Calculated properties

Compound; System; Theory; Remark; Result
reaction NiCl2* + SiCl3* → NiCl* + SiCl4* on the Si-terminated NiSi2(111) surface; -; harmonic transition-state theory on r2SCAN+rVV10//rev-vdW-DF2; "the same calculation in rev-vdW-DF2 missed its lab check on barriers; a lower minimum lies just before the saddle; only an estimate, as no saddle converged; further bonds break past the saddle"; "log10 k_fwd (s⁻¹ per site, unit coverages) at 200 °C 5.0; log10 k_fwd (s⁻¹ per site, unit coverages) at 300 °C 6.1; log10 k_fwd (s⁻¹ per site, unit coverages) at 400 °C 6.9"
dissociation of adsorbed CH2CH2I into adsorbed C2H4 and I on Ni(111); -; rev-vdW-DF2; "this method missed its lab check; the saddle is mainly another motion than the bond's breaking"; barrier height from the adsorbed reactant to the transition state 0.09 eV
gaseous CoCp(CO)(N2)⁺; doublet, cation of: carbonyl(cyclopentadienyl)(dinitrogen)cobalt; ωB97X-D3(BJ); -; zero-point energy correction 2.782 eV
amorphous Ga-Zn-O with Ga:Zn = 2:1; Ga atom (bonded to 4 O at 1.82 to 1.88 Å), defect-free, quenched sample 2; LAK on r2SCAN geometries; "such values missed their lab check; a learned potential made the glass"; ⁷¹Ga quadrupolar coupling constant C_Q -13.6 MHz
thermal ALD of Rh on Rh(111) from Rh(cod)Cp, then O3; doses: 10 Pa for 2 s then 100 Pa for 10 s, with 5 s purges, cod: 1,5-cyclooctadiene; a mean-field microkinetic model on r2SCAN+rVV10//rev-vdW-DF2 (worse than guessing on published processes); "this model missed its lab check; the model has no sink for the precursor's carbon, so any that stays limits growth; the slab's lower magnetic state isn't used"; minimum ALD-window substrate temperature (50–400 °C scanned) 275 °C
CoAl(001)/PbTiO3(001)/CoAl(001) capacitor (P4mm film, Co-terminated electrodes) under short-circuit boundary conditions; 17 cation planes thick, ending in PbO, CsCl-type CoAl strained to fit the film, abrupt single-domain model; RPBE on r2SCAN+rVV10 geometries; "the same calculation in HSE06 missed its lab check; sensitive to spin; carriers spilled into the film in r2SCAN+rVV10, so barriers and fields reflect a pinned band edge, not the interface"; "n-type Schottky barrier with polarisation pointing away from the interface 0.57 eV; electron Schottky barrier height with polarization pointing toward the interface -0.18 eV; hole injection barrier at the electrode from which the polarization points away 1.19 eV; Schottky barrier for holes Φ_Bp (P toward the contact) 1.94 eV"
H-terminated Si(001)-(2×1); "reaction GeH3SiH3(g) + H* → SiH3* + GeH4(g) (exchange with a surface group; the two bonds swap partners) at a surface Ge atom next to Ge, 2.36 nm² cell"; transition-state theory on r2SCAN+rVV10; not checked against measurements; log10 k for the surface reaction of the adsorbed reactant (k in s⁻¹, 800 °C) 3.4
La-substituted Al0.67Sc0.33N in the layered hexagonal phase, kept flat, with La at 16.7% cation-site occupancy; clamped to the wurtzite phase's (0001) plane at +1% biaxial strain, one quasi-random Al24Sc16La8N48 cell; r2SCAN+rVV10; not checked against measurements; "a-axis lattice parameter 3.451 Å; lattice parameter c 4.768 Å"